Tl2CeU2S6 (space group C2/m); r2SCAN+rVV10; DOS at EF with SOC 0.36 per eV per atom
Mg4Ag3Au (space group R-3m); r2SCAN meta-GGA; DOS at EF with SOC 0.28 per eV per atom
BaAuSn (space group Imm2); r2SCAN meta-GGA; DOS at EF with SOC 0.27 per eV per atom
MgPt7 (space group Fm-3m); r2SCAN meta-GGA; DOS at EF with SOC 1.07 per eV per atom; E_coh with spin-orbit coupling 5.05 eV atom⁻¹
LaIr2Al9 (space group I41/amd); r2SCAN meta-GGA; DOS at EF with SOC 0.38 per eV per atom; E_coh with spin-orbit coupling 4.72 eV atom⁻¹
YScAu (space group P-62m); r2SCAN meta-GGA; DOS at EF with SOC 0.57 per eV per atom
TiNiIrZn (space group I-4m2); r2SCAN meta-GGA; DOS at EF with SOC 0.35 per eV per atom; E_coh with spin-orbit coupling 4.88 eV atom⁻¹
Y2Cu4SnGe3 (space group P-4m2); r2SCAN meta-GGA; DOS at EF with SOC 0.33 per eV per atom